With ωB97M-V//r²SCAN+rVV10, we obtain for MoCl5 adsorbed on ZnO(0001) (wurtzite, hydroxylated, bridging OH 5.6/nm²) (1.08 nm² cell) (remark: not checked against measurements; includes a rearrangement of the surface; the polar slab has an unscreened field) a non-dissociative adsorption energy (negative if bound) of -5.01 eV.